Simulation summary

HSE06 gives a (100)-oriented film of GaPtMg2Sr (roughly 9 Å in thickness, outermost Ga sites occupied by Al) a work function Φ of 3.36 eV.

PBEsol predicts that the (110) surface of La5SiTe4 [I4/m] (14.2 Å film) has a work function Φ of 2.97 eV.